Simulation summary

1. superlattice of alternating (100) layers of anatase TiO2 and ZrO2, 2 and 2 cation planes in turn, stress-free, space group Pc, the ideal anatase cell's axes, single domain at 0 K and fixed strain: LDA (remark: the same calculation in r2SCAN+rVV10 missed its lab check; its symmetry isn't settled) mean static relative permittivity 40.4, ε⊥(ω = 0) normal to the layers 25.8, static dielectric constant ε0 in the a direction 25.8, static dielectric constant along b 73.6, static dielectric tensor component εcc 21.9
2. Pca2₁ HfO2 with Al on 12.5% and W on 6.25% of the cation sites, stress-free, Hf26Al4W2O64 SQS supercell, one configuration: r2SCAN+rVV10 direction-averaged clamped-strain static permittivity 24.6, clamped static relative permittivity along a (long axis) 18.8, b-axis static k value at fixed strain 27.6, εcc(0) at fixed strain, c being the polar axis 27.3